formula, symmetry, theory, result
Li3IrH2, P-3m1, r²SCAN, magnetic moment 0.00 Bohr magnetons per atom
IrNbO2Cl4, C2/m, "r2SCAN, of the electrons alone", linear birefringence 0.609; optical refractive index 2.406
Na2PdTe2, Cmc21, "r2SCAN, of the electrons alone", linear birefringence 1.321
CdSb2Te4, R-3m, r2SCAN+rVV10, magnetic moment 0.00 Bohr magnetons per atom